Calculated properties

Rh$_{3}$Pt (P6$_{3}$/mmc), (0001) slab, 8.8 Å film by DFT-PBEsol => vacuum work function 5.50 eV
Sr2CuSi (R3m), neutral Sr vacancy (site 2 of 2), 28-atom cell, from the pure elements by DFT-HSE06 (remark: doubtful: it includes the strain energy of another functional's geometry) => defect formation energy 2.17 eV
CaY$_{3}$Bi$_{4}$ (P2/c), (110) slab, 11.2 Å film by DFT-PBEsol => surface energy γ 0.78 J m⁻²
ZrPo (P63/mmc), (10-10) surface, 6.5 Å film by r²SCAN+SOC (remark: doubtful: it includes the strain energy of another functional's geometry) => surface energy γ 0.16 J m⁻²
tungsten(IV) telluride (P-6m2), 2D sheet, 2 layers by DFT-r2SCAN => hole effective mass m$_{h}$* harmonically averaged over directions 0.391 mₑ
Ca$_{2}$Cu$_{3}$NiAs$_{4}$ (P-4m2), neutral Cu$_\text{Ca}$ center, 30-atom cell by r²SCAN+SOC => average DOS within approximately ±0.4 eV of the Fermi level 0.394 states/eV per atom
CaZnO2 (Pnma), (001) surface, 10.7 Å film by DFT-HSE06 => calculated energy band gap 3.43 eV
NbPtPd$_{4}$ (Cmmm) by rev-vdW-DF2 (remark: doubtful: it includes the strain energy of another functional's geometry) => ΔE$_{f}$ -0.39 eV/atom